Computed values

When B20 nickel monosilicide [P2₁3] ((001) biaxial strain, ε_∥ = +2.4%, ε_⊥ = 0) is calculated with CHGNet 0.3.0 (machine-learned potential), the strain energy E_s is 14.14 meV/atom and the ⟨σ_∥⟩ (tension positive) is 7.149 GPa.